Computed values

rhombohedral La12RuIr6 [R-3, rhombohedral] by r2SCAN → formation energy per atom -0.66 eV atom⁻¹
Sc3TiNi8 [R3m] by r2SCAN → formation energy per atom -0.44 eV atom⁻¹
monoclinic Ta2NbPt8 [C2/m, monoclinic] by r2SCAN → formation energy per atom -0.71 eV atom⁻¹
TiNbRh2 [P4/mmm] by r2SCAN → formation energy per atom -0.67 eV atom⁻¹
tetragonal Pd3CuAu12 [P4/mmm, tetragonal] by r2SCAN → formation energy per atom -0.07 eV atom⁻¹
RuIr5 [Cmmm] by r2SCAN → formation energy per atom -0.04 eV atom⁻¹
tetragonal FeIr8 [I4/mmm, tetragonal] by r2SCAN → formation energy per atom -0.03 eV atom⁻¹
stannite-type Cu2MnGeTe4 by r2SCAN+rVV10 → formation energy per atom -0.20 eV atom⁻¹
hexagonal Ti2CBi [P63/mmc, hexagonal] by r2SCAN → formation energy per atom -0.61 eV atom⁻¹
rhombohedral Y2Ag2Zn15 [R-3m, rhombohedral] by r2SCAN → formation energy per atom -0.27 eV atom⁻¹
cubic perovskite CaCoH3 by r2SCAN → formation energy per atom -0.52 eV atom⁻¹
YIn2Al [P4/mmm] by r2SCAN → formation energy per atom -0.45 eV atom⁻¹
cubic ErRh3B [Pm-3m, cubic] by r2SCAN → formation energy per atom -0.88 eV atom⁻¹
tetragonal Mg4NbPd5 [P4/mmm, tetragonal] by r2SCAN → formation energy per atom -0.61 eV atom⁻¹
orthorhombic Na4LiFeF8 [Cmmm, orthorhombic] by r2SCAN+U → formation energy per atom -2.91 eV atom⁻¹
trigonal SrMgPt2Ge2 [P-3m1, trigonal] by r2SCAN → formation energy per atom -0.84 eV atom⁻¹
monoclinic Hg3PuSe2Cl6 [C2/m, monoclinic] by r2SCAN+rVV10 → formation energy per atom -1.19 eV atom⁻¹
monoclinic AgZn4Ga5 [C2/m, monoclinic] by r2SCAN → formation energy per atom 0.08 eV atom⁻¹
cubic CaLaCuGa [F-43m, cubic] by r2SCAN → formation energy per atom -0.34 eV atom⁻¹
monoclinic Na2InPuBr8 [P2/m, monoclinic] by r2SCAN+rVV10 → formation energy per atom -1.53 eV atom⁻¹
Cu3As [Pmmn] by r2SCAN → formation energy per atom 0.06 eV atom⁻¹; vs experimental value: Cu3As (phase not stated): formation enthalpy -11.715 kJ/mol (298.15 K)
tetragonal La2CeSi2 [P4/mbm, tetragonal] by r2SCAN → formation energy per atom -0.68 eV atom⁻¹
tetragonal Zr2V2Rh [I4/mmm, tetragonal] by r2SCAN → formation energy per atom -0.33 eV atom⁻¹
orthorhombic LaRhAg [Cmcm, orthorhombic] by r2SCAN → formation energy per atom -0.49 eV atom⁻¹